Crystal  Symmetry  Method  Result
cubic Pd2AuBi  Fm-3m  DFT-r2SCAN  ε″ (interband, 3 eV) 15; ε″ (interband, 5 eV) 6.1
tetragonal V3CrMn2  P4/mmm  DFT-r2SCAN  formation energy per atom -0.15 eV per atom